C2 Nb3 W1 (Cm) / r²SCAN / ΔEf -0.50 eV/atom
B2 FeCo / PBEsol / ΔEf -0.03 eV/atom
Co2 Mn1 P2 W1 (Pmn21) / MACE-MPA-0 (machine-learned potential) / ΔEf -0.55 eV/atom
AuBi (P3m1) / PBE / ΔEf 0.09 eV/atom
SnGeSe2 (Cm) / rSCAN / ΔEf -0.29 eV/atom
Al3 As3 In2 N2 (R3m) / optB86b-vdW (remark: doubtful: it includes the strain energy of another functional's geometry) / ΔEf -0.23 eV/atom
TaNbSe5 (Pmn21) / MS2 (remark: doubtful: it includes the strain energy of another functional's geometry) / ΔEf -0.41 eV/atom
Al1 In1 Te3 (Cm) / revPBE+D3(BJ) (remark: doubtful: it includes the strain energy of another functional's geometry) / ΔEf -0.25 eV/atom
N5 Sc4 Y1 (C2/m) / r²SCAN+D3(BJ) / ΔEf -2.19 eV/atom
Mn1 Ni5 Pd1 Pt1 (Pmmm) / r²SCAN (remark: doubtful: it includes the strain energy of another functional's geometry) / ΔEf -0.11 eV/atom
C2 Ge3 Si4 Sn1 (R3m) / vdW-DF (remark: doubtful: it includes the strain energy of another functional's geometry) / ΔEf 0.40 eV/atom
Pb3 Si1 (P63mc) / revPBE (remark: doubtful: it includes the strain energy of another functional's geometry) / ΔEf 0.36 eV/atom
Ba1 O6 Sr1 Zr2 (Pmm2) / r²SCAN (remark: doubtful: it includes the strain energy of another functional's geometry) / ΔEf -3.61 eV/atom
rhombohedral LiNbO3 (R3c) / RPBE / ΔEf -2.44 eV/atom [measured: formation enthalpy -1338 kJ/mol]
Ir1 Ni1 Si2 (Pmc21) / MACE-MPA-0 (machine-learned potential) / ΔEf -0.59 eV/atom
Ag1 Au2 (P63/mmc) / PET-OMAD-S (machine-learned potential) / ΔEf 0.05 eV/atom
O4 Ti1 Zr1 (Cmmm) / MACE-MPA-0+D3(BJ) (machine-learned potential) / ΔEf -3.33 eV/atom [measured: O4 Ti1 Zr1 (Pbcn): formation enthalpy -2024.1 kJ/mol (298 K)]
Hf1 O4 V1 (P21/c) / PBEsol / ΔEf -2.98 eV/atom
Nb1 Sb2 Ta1 (Pc) / PBEsol / ΔEf -0.11 eV/atom
Hf1 O6 Sr2 Ti1 (P4mm) / MACE-MPA-0 (machine-learned potential) / ΔEf -3.40 eV/atom
Cu1 Mo1 Ni1 Ru1 (F-43m) / PET-OMat-S (machine-learned potential) / ΔEf 0.16 eV/atom
Ag7 Cu1 O4 (R-3m) / PBE (remark: doubtful: it includes the strain energy of another functional's geometry) / ΔEf -0.11 eV/atom
Sc2I3Br3 (R3) / PBE+D3(BJ) / ΔEf -1.78 eV/atom
Bi2 S3 Sb2 Te3 (Cm) / PBEsol / ΔEf -0.19 eV/atom